Simulation summary

- amorphous GaZnO_x (Ga/Zn = 2/1), O atom (bonded to 3 Ga; 3.38 Å from the defect) at an O vacancy holding one H (charge +1; as H on metal; the missing O was bonded to 2 Ga and 1 Zn; nearest metals Ga at 1.7 Å, Zn at 1.8 Å, Ga at 3.0 Å, Zn at 3.3 Å and Ga at 3.5 Å): r²SCAN (remark: not checked against measurements; a learned potential made the glass; without the cell's charged background, about 0.2 eV higher per unit of positive charge; with the core hole its sign may differ) initial-state oxygen 1s core-electron binding energy minus its mean value in the film without defects 0.31 eV, initial-state contribution to the O 1s binding energy shift, referenced to the same atom with no defect present -0.10 eV
- amorphous phase of In-Ga-Zn-O with 3:1:1 cation stoichiometry, O atom (bonded to 2 In and 1 Zn; to 3 In and 1 Zn without the defect; 3.45 Å from the defect) at interstitial H (charge -1; as a hydroxyl; nearest metals In at 2.6 Å, Zn at 2.8 Å, In at 2.8 Å, In at 2.9 Å and In at 3.0 Å): r²SCAN (remark: not checked against measurements; a learned potential made the glass; it may ionize in a larger cell; metals trap two of the electrons, and in HSE06 such forms are almost never as stable as charge +1; includes a lasting rearrangement of the glass; without the cell's charged background, about 0.2 eV higher per unit of positive charge; with the core hole its sign may differ) initial-state oxygen 1s core-electron binding energy minus its mean value in the film without defects -0.16 eV, initial-state contribution to the O 1s binding energy shift, referenced to the same atom with no defect present -0.53 eV
- amorphous phase of In-Ga-Zn-O with 5:1:6 cation stoichiometry, O atom (bonded to 2 In and 1 Zn; 3.95 Å from the defect) at interstitial H (charge -1; as H on metal; nearest metals Zn at 1.7 Å, In at 1.9 Å, Zn at 2.2 Å, Zn at 3.3 Å and Zn at 3.3 Å): r²SCAN (remark: not checked against measurements; a learned potential made the glass; usually not the lowest form at this charge; without the cell's charged background, about 0.2 eV higher per unit of positive charge; with the core hole its sign may differ) initial-state oxygen 1s core-electron binding energy minus its mean value in the film without defects -0.47 eV, initial-state contribution to the O 1s binding energy shift, referenced to the same atom with no defect present -0.18 eV
- amorphous InGaO_x (In/Ga = 3/1), O atom (bonded to 2 In and 1 Ga; 2.52 Å from the defect) at an O vacancy (charge +2; the missing O was bonded to 3 In and 1 Ga; nearest metals In at 2.1 Å, In at 2.2 Å, In at 2.6 Å, Ga at 2.6 Å and In at 3.6 Å): r²SCAN (remark: not checked against measurements; a learned potential made the glass; without the cell's charged background, about 0.2 eV higher per unit of positive charge; with the core hole its sign may differ) initial-state oxygen 1s core-electron binding energy minus its mean value in the film without defects 0.10 eV, initial-state contribution to the O 1s binding energy shift, referenced to the same atom with no defect present 0.34 eV
- amorphous InZnO_x (In/Zn = 1/1), O atom (bonded to 1 In and 3 Zn; 3.23 Å from the defect) at an O vacancy with one H 2.3 Å away (charge -1; as H on metal; the missing O was bonded to 1 In and 3 Zn; the metals nearest to the vacant site are In at 1.9 Å, Zn at 2.0 Å, Zn at 2.2 Å, Zn at 2.2 Å and In at 3.0 Å): r²SCAN (remark: not checked against measurements; a learned potential made the glass; it may ionize in a larger cell; metals trap two of the electrons, and in HSE06 such forms are almost never as stable as charge +1; without the cell's charged background, about 0.2 eV higher per unit of positive charge; with the core hole its sign may differ) initial-state oxygen 1s core-electron binding energy minus its mean value in the film without defects 0.15 eV, initial-state contribution to the O 1s binding energy shift, referenced to the same atom with no defect present -0.03 eV
- InGaZnO4 (amorphous, low density, 5.24 g/cm³), O atom (bonded to 2 In and 1 Ga; 3.04 Å from the defect) at an O vacancy with one H 3.9 Å away (charge -1; as H on metal; the missing O was bonded to 2 In and 1 Ga; the metals nearest to the vacant site are In at 1.6 Å, In at 2.0 Å, In at 2.9 Å, In at 3.5 Å and Ga at 3.5 Å): r²SCAN (remark: not checked against measurements; a learned potential made the glass; metals trap two of the electrons, and in HSE06 such forms are almost never as stable as charge +1; without the cell's charged background, about 0.2 eV higher per unit of positive charge; with the core hole its sign may differ) initial-state oxygen 1s core-electron binding energy minus its mean value in the film without defects 0.12 eV, initial-state contribution to the O 1s binding energy shift, referenced to the same atom with no defect present -0.34 eV
- amorphous phase of In-Ga-Zn-O with 1:4:1 cation stoichiometry, O atom (bonded to 3 Ga; 3.33 Å from the defect) at interstitial H (charge -1; as H on metal; nearest metals Ga at 1.6 Å, Ga at 1.8 Å, Zn at 2.8 Å, Ga at 3.1 Å and In at 3.2 Å): r²SCAN (remark: not checked against measurements; a learned potential made the glass; usually not the lowest form at this charge; without the cell's charged background, about 0.2 eV higher per unit of positive charge; with the core hole its sign may differ) initial-state oxygen 1s core-electron binding energy minus its mean value in the film without defects 0.53 eV, initial-state contribution to the O 1s binding energy shift, referenced to the same atom with no defect present -0.04 eV
- amorphous Ga2O3, O atom (bonded to 3 Ga; 3.30 Å from the defect) at an O vacancy with one H 2.9 Å away (charge -1; as H on metal; the missing O was bonded to 3 Ga; the metals nearest to the vacant site are Ga at 1.3 Å, Ga at 1.6 Å, Ga at 2.6 Å, Ga at 3.5 Å and Ga at 3.5 Å): r²SCAN (remark: not checked against measurements; a learned potential made the glass; metals trap two of the electrons; without the cell's charged background, about 0.2 eV higher per unit of positive charge; with the core hole its sign may differ) initial-state oxygen 1s core-electron binding energy minus its mean value in the film without defects -0.54 eV, initial-state contribution to the O 1s binding energy shift, referenced to the same atom with no defect present -0.68 eV
- amorphous phase of In-Ga-Zn-O with 3:2:1 cation stoichiometry, O atom (bonded to 3 In and 1 Ga; 3.60 Å from the defect) at interstitial H (charge -1; as H on metal; nearest metals Ga at 1.6 Å, Ga at 2.9 Å, In at 3.0 Å, Zn at 3.5 Å and Ga at 3.5 Å): r²SCAN (remark: not checked against measurements; a learned potential made the glass; usually not the lowest form at this charge; without the cell's charged background, about 0.2 eV higher per unit of positive charge; with the core hole its sign may differ) initial-state oxygen 1s core-electron binding energy minus its mean value in the film without defects -0.26 eV, initial-state contribution to the O 1s binding energy shift, referenced to the same atom with no defect present -0.32 eV
- amorphous GaZnO_x (Ga/Zn = 1/2), O atom (bonded to 1 Ga and 2 Zn; 3.77 Å from the defect) at an O vacancy holding one H (charge +1; as H on metal; the missing O was bonded to 1 Ga and 3 Zn; nearest metals Zn at 1.7 Å, Zn at 2.3 Å, Zn at 2.5 Å, Zn at 2.6 Å and Ga at 3.3 Å): r²SCAN (remark: not checked against measurements; a learned potential made the glass; includes a lasting rearrangement of the glass; without the cell's charged background, about 0.2 eV higher per unit of positive charge; with the core hole its sign may differ) initial-state oxygen 1s core-electron binding energy minus its mean value in the film without defects -0.05 eV, initial-state contribution to the O 1s binding energy shift, referenced to the same atom with no defect present 0.35 eV
- amorphous InZnO_x (In/Zn = 1/2), O atom (bonded to 1 In and 3 Zn; 3.33 Å from the defect) at interstitial H (charge -1; as H on metal; nearest metals In at 1.9 Å, In at 2.0 Å, Zn at 2.8 Å, In at 2.9 Å and Zn at 3.1 Å): r²SCAN (remark: not checked against measurements; a learned potential made the glass; usually not the lowest form at this charge; without the cell's charged background, about 0.2 eV higher per unit of positive charge; with the core hole its sign may differ) initial-state oxygen 1s core-electron binding energy minus its mean value in the film without defects -0.24 eV, initial-state contribution to the O 1s binding energy shift, referenced to the same atom with no defect present -0.06 eV
- amorphous phase of In-Ga-Zn-O with 2:1:2 cation stoichiometry, O atom (bonded to 3 In and 1 Ga; 3.29 Å from the defect) at interstitial H (charge +1; as a hydroxyl; nearest metals Zn at 2.5 Å, Ga at 2.5 Å, Zn at 2.5 Å, In at 2.7 Å and In at 2.7 Å): r²SCAN (remark: not checked against measurements; a learned potential made the glass; includes a lasting rearrangement of the glass; without the cell's charged background, about 0.2 eV higher per unit of positive charge; with the core hole its sign may differ) initial-state oxygen 1s core-electron binding energy minus its mean value in the film without defects -0.01 eV, initial-state contribution to the O 1s binding energy shift, referenced to the same atom with no defect present 0.19 eV